Computed values

formula	functional	remark	thermochemical threshold at 0 K [eV]
the gas-phase dissociative ionization e⁻ + SeH(tBu) → Se(tBu)⁺ + H + 2 e⁻	B2GP-PLYP-D3(BJ)//ωB97X-D3(BJ)	not checked against measurements	11.49